Simulation summary

## Nb3VO8 (Cmmm), +2.4% uniaxial strain along [001]
r2SCAN results
longest V–neighbour distance in the first coordination sphere: 2.095 Å
mean transverse normal strain: -0.768 %

## BaCuRuAs2 (I-4m2), uniaxial [001] strain of +3%
r2SCAN results
calculated bandgap: 0.00 eV

## Cd7S3Se2Te2 (Imm2)
PBE results
average volume per atom: 29.8 Å^3/atom

## ZrMoS4, 2D sheet, in-plane strain: +1.2%, biaxial
PBE results
strain energy: 3.708 meV per atom
average in-plane stress (tensile positive): 1.451 N/m